DFT-PBEsol predicts that Zn at the bcc Mo Σ11 (113)[1-10] symmetric tilt boundary (solute coverage of one atom per 0.99 nm²) (remark: only its sign in r2SCAN was checked against measurements) has a Rice-Wang change in work of separation per solute atom, solute at its most stable site on either fracture surface (negative if embrittling) of -1.01 eV.

DFT-PBEsol predicts that Sn at the Σ5 (001) twist grain boundary in fcc Ir (solute coverage of one atom per 0.74 nm²) (remark: only its sign in r2SCAN was checked against measurements) has a Rice-Wang change in work of separation per solute atom, solute at its most stable site on either fracture surface (negative if embrittling) of -2.05 eV.